Computed values

HSE06@PBE gives Mg3Cd3Te5S in P31m a calculated energy gap of 2.0 eV. DFT (PBEsol) predicts that the (11-20) surface plane of GePbCSn in P3m1 (film 6.1 angstroms in thickness) has a calculated energy gap of 0.0 eV. DFT-LDA gives a two-dimensional crystal of BiTaSe4 in Cm (1 ML) a calculated energy gap of 0.0 eV. HSE06@PBE predicts that the (010) surface plane of Ge2N2O in Cmc2_1 (film 8.8 angstroms in thickness) has a calculated energy gap of 2.9 eV.